Simulation summary

Within RPBE, a 3-atom Zn cluster on the bare RuO2(110) surface (lowest-energy isomer identified, without surface reaction) (remark: the same calculation in r2SCAN+rVV10 missed its lab check; a much lower form may have been missed; the slab's magnetism may be an artefact; the heaped form may be barely stable, or a saddle) is found to have a binding energy per atom against isolated adatoms (positive if bound) of 0.36 eV, an energy to detach one atom as an isolated adatom of 0.04 eV, an energy per atom relative to the bulk metal of -0.12 eV and a binding energy per atom against free atoms (positive if bound) of 0.86 eV.